First-principles data

crystal & space group & functional & bulk modulus B0 [GPa] \\
\hline
ordered Hg0.25Cd0.75S0.75Se0.25 & R3m & DFT-PBEsol & 58 \\